Computed values

* tetragonal Al4GaAg3La2 (#115), Ge(Ga), 1 in every 4 substituted: DFT (PBEsol) density of states within about 0.4 eV of the Fermi level 0.466 states/eV per atom
* tetragonal PdSr3Ba (#107): r2SCAN+SOC density of states within about 0.4 eV of the Fermi level 0.736 states/eV per atom
* Ba2Au3 (R-3m), neutral O interstitial, 35-atom cell: DFT (r2SCAN) density of states within about 0.4 eV of the Fermi level 0.463 states/eV per atom
* orthorhombic Al6Ni2CoRu3 (#38): DFT (LDA) (remark: doubtful) density of states within about 0.4 eV of the Fermi level 0.468 states/eV per atom
* tetragonal Pd2Zr3Ti (#99): HISS density of states within about 0.4 eV of the Fermi level 0.575 states/eV per atom
* rhombohedral CuPd6Ba2P (#166), Zn(Cu), 1 in every 4 substituted: DFT (r2SCAN) density of states within about 0.4 eV of the Fermi level 0.422 states/eV per atom
* trigonal Zn3Cu2Ni (#164), Pt(Cu) (site 3 of 3), 1 in every 12 substituted: DFT (r2SCAN) density of states within about 0.4 eV of the Fermi level 0.345 states/eV per atom
* tetragonal WMo5Si2 (#115): DFT (r2SCAN) density of states within about 0.4 eV of the Fermi level 0.452 states/eV per atom, shear modulus (Hill average) 143.1 GPa, Young's modulus (Hill average) 364.8 GPa, energy of mixing from Mo3Si and W3Si in the Pm-3n structure -1.191 meV/atom, Poisson's ratio (Hill average) 0.275, longitudinal speed of sound in a polycrystal 6.714 km/s